Formula; Space group; Case; Method; Remark; Valence band maximum below the vacuum level [eV]
Te2O3F2; P-1; two-dimensional structure, layer count 1; TASK; -; 7.50
ordered AlP0.6As0.4(010) slab; Cm; thickness t = 5.9 Å; mBEEF; -; 5.92
ordered In0.5Ga0.5Te; -; Pb on the In site in a sheet, 1/9 substitution; HISS; doubtful; 4.83
copper(II) niobate (CuNb2O6); -; (100) slab, thickness t ≈ 11 Å (ordered-cell indices); HISS; not the ground state; 7.86